the gas-phase dissociation SiH2(SMe)⁺ → SiH2⁺ + SMe was studied in ωB97M-V//ωB97X-D3(BJ) (remark: not checked against measurements), where its ΔE_diss(0 K) equals 4.79 eV.
the gas-phase dissociation CuCl(thf)⁻ (in loosely held pieces) → Cu(thf) + Cl⁻ (thf: tetrahydrofuran) was studied in ωB97M-V//ωB97X-D3(BJ) (remark: not checked against measurements), where its ΔE_diss(0 K) equals 1.53 eV.
Within ωB97M-V//ωB97X-D3(BJ), the gas-phase dissociation MoO2EtCl⁺ → MoO2Cl⁺ + C2H5 (remark: not checked against measurements) is found to have a ΔE_diss(0 K) of 2.30 eV.
Within ωB97M-V//ωB97X-D3(BJ), the fragmentation pathway [WCl2Br3]⁺ → WClBr3 + [Cl]⁺ (gas phase) (remark: not checked against measurements; far from the other functionals) is found to have a ΔE_diss(0 K) of 6.96 eV.
the gas-phase dissociation Ti(NH2)(NMe2)⁻ → Ti(NMe2) + NH2⁻ was studied in ωB97M-V//ωB97X-D3(BJ) (remark: not checked against measurements; a ground state's spin is unsure), where its ΔE_diss(0 K) equals 3.78 eV.
Within ωB97M-V//ωB97X-D3(BJ), the gas-phase dissociation ZnEt(tBu)⁻ → ZnEt⁻ + tBu (remark: not checked against measurements; the ion is at best metastable) is found to have a ΔE_diss(0 K) of 1.35 eV.
Within ωB97M-V//ωB97X-D3(BJ), InH2⁺ formation via neutral loss of NH3 from InH2(NH3)⁺ in the gas phase (remark: not checked against measurements) is found to have a ΔE_diss(0 K) of 1.65 eV.
the gas-phase dissociation CuF(dmap)⁻ → CuF⁻ + dmap (dmap: 1-dimethylamino-2-propoxo) was studied in ωB97M-V//ωB97X-D3(BJ) (remark: not checked against measurements), where its ΔE_diss(0 K) equals 4.02 eV.
the gas-phase dissociation VO(OMe)3⁻ → VO(OMe)2⁻ + OCH3 was studied in ωB97M-V//ωB97X-D3(BJ) (remark: not checked against measurements), where its ΔE_diss(0 K) equals 3.74 eV.
the gas-phase dissociation i-C3F7OCH3⁺ → i-C3F7⁺ + OCH3 (parent molecule: heptafluoroisopropyl methyl ether) was studied in ωB97M-V//ωB97X-D3(BJ) (remark: not checked against measurements), where its ΔE_diss(0 K) equals 2.96 eV.
Within ωB97M-V//ωB97X-D3(BJ), VCl3(SH)⁻(g) → VCl2(SH)⁻(g) + Cl(g) (remark: not checked against measurements; unsure, as CCSD(T) disagrees) is found to have a ΔE_diss(0 K) of 4.11 eV.
Within ωB97M-V//ωB97X-D3(BJ), the gas-phase dissociation AlCl2(OiPr)⁺ → AlCl(OiPr) + Cl⁺ (remark: not checked against measurements) is found to have a ΔE_diss(0 K) of 8.30 eV.
Within ωB97M-V//ωB97X-D3(BJ), the gas-phase dissociation nBuOH⁺ (rearranged) → nBu⁺ (rearranged) + OH (parent molecule: 1-butanol) (remark: not checked against measurements) is found to have a ΔE_diss(0 K) of 1.51 eV.
Within ωB97M-V//ωB97X-D3(BJ), the fragmentation of gaseous WO(NH2)⁺ to W(NH2)⁺ and a neutral O atom (remark: not checked against measurements; a ground state's spin is unsure) is found to have a ΔE_diss(0 K) of 6.46 eV.
Within ωB97M-V//ωB97X-D3(BJ), the gas-phase dissociation SeMe(SH)⁻ → Se(SH) + CH3⁻ (remark: not checked against measurements) is found to have a ΔE_diss(0 K) of 2.96 eV.
the gas-phase dissociation Zr(SiH3)Cl3⁻ → Zr(SiH3)Cl2 + Cl⁻ was studied in ωB97M-V//ωB97X-D3(BJ) (remark: not checked against measurements), where its ΔE_diss(0 K) equals 3.40 eV.
Within ωB97M-V//ωB97X-D3(BJ), the unimolecular decomposition of isolated AgS⁺ to Ag and S⁺ (remark: not checked against measurements) is found to have a ΔE_diss(0 K) of 4.46 eV.
the gas-phase dissociation TaCl4(dmae)⁺ → TaCl3(dmae) + Cl⁺ (dmae: 2-dimethylaminoethoxo) was studied in ωB97M-V//ωB97X-D3(BJ) (remark: not checked against measurements), where its ΔE_diss(0 K) equals 7.44 eV.
Within ωB97M-V//ωB97X-D3(BJ), the dissociation of gaseous MoCl4(OH)⁻ into MoCl4 and OH⁻ (remark: not checked against measurements) is found to have a ΔE_diss(0 K) of 4.85 eV.
the fragmentation pathway [IrFCl3]⁺ → IrCl3 + [F]⁺ (gas phase) was studied in ωB97M-V//ωB97X-D3(BJ) (remark: not checked against measurements), where its ΔE_diss(0 K) equals 10.45 eV.
Within ωB97M-V//ωB97X-D3(BJ), the gas-phase dissociation TiCl3(NHtBu)⁺ → TiCl3 + NHtBu⁺ (rearranged) (remark: not checked against measurements; the ion is at best metastable) is found to have a ΔE_diss(0 K) of -0.86 eV.
Within ωB97M-V//ωB97X-D3(BJ), the fragmentation pathway [C3H6]⁺ → CH3CCH2 + [H]⁺ (gas phase) (parent molecule: propene) (remark: not checked against measurements) is found to have a ΔE_diss(0 K) of 8.57 eV.
Within ωB97M-V//ωB97X-D3(BJ), the gas-phase dissociation VCl3(NHMe)⁻ → VCl3 + NHMe⁻ (remark: not checked against measurements) is found to have a ΔE_diss(0 K) of 5.47 eV.
the fragmentation of gaseous CHF2OCH3⁺ to CH3OCHF⁺ and a neutral F atom (parent molecule: difluoromethyl methyl ether) was studied in ωB97M-V//ωB97X-D3(BJ) (remark: not checked against measurements), where its ΔE_diss(0 K) equals 1.15 eV.